With r2SCAN+rVV10, we obtain for a SrIrO3/t-PbTiO3 (P4mm)/SrIrO3 (001) junction with IrO2-terminated electrodes at zero bias (short circuit) (17 cation planes thick, ending in PbO, cubic perovskite SrIrO3 strained to fit the film, abrupt single-domain model, at the interface that the polarization points toward) (remark: not checked against measurements) a Pb(film)–Ir(electrode) contacts per unit interface area of 26.6 per nm², a d_min(Pb_film–Ir_electrode) of 3.31 Å, a mean contact distance d(Pb_film–Ir_electrode) of 3.31 Å, a Pb(film)–Sr(electrode) contacts per unit interface area of 6.6 per nm², a d_min(Pb_film–Sr_electrode) of 3.98 Å and a mean contact distance d(Pb_film–Sr_electrode) of 3.98 Å.